Task: estimate the r²SCAN molecular dynamics result for the recoil ejection of SiBr from the surface of clean Si(100)-p(2×2) buckled-dimer surface after addition of 1.7 Br atoms per nm² (kick along the outward normal to the group SiBr as a whole, which has 3 Si-Si bonds to the surface and whose Si lies 2.08 Å below the highest atom, 1.18 nm² cell at 0 K, one trajectory after a recoil of 16.93 eV).
Answer: magnetic moment within the SiBr's atomic spheres (at 9.5 fs) 0.00 μB, magnetic moment within the SiBr's atomic spheres (at 19.47 fs) 0.00 μB, magnetic moment within the SiBr's atomic spheres (at 29.74 fs) 0.28 μB, magnetic moment within the SiBr's atomic spheres (at 40.39 fs) 0.24 μB, magnetic moment within the SiBr's atomic spheres (at 53.41 fs) 0.19 μB and magnetic moment within the SiBr's atomic spheres (at 65.24 fs) 0.21 μB